Simulation summary

## magnesium zinc selenide MgZnSe2 (P3m1), biaxially strained by +0.8% in the (0001) plane
PET-OMAD-S+D3(BJ) (machine-learned potential) results
remark: without LO-TO splitting
top zone-centre optical mode: 300 cm^-1

## LiC (P-6m2)
DFT-PBEsol results
ρ: 2.047 g/cm³
a-axis lattice constant: 2.284 angstrom
observed: LiC (orthorhombic, Immm): density = 1.31 g/cm³ (X-ray)

## Li2CoC2O6 (Fdd2)
DFT-r2SCAN results
net magnetization: 0.00 μB per atom

## CsCNS (Pnma), biaxially strained by +1% in the (001) plane
HSE06@PBE results
computed lowest direct band-gap energy E_dir: 5.389 eV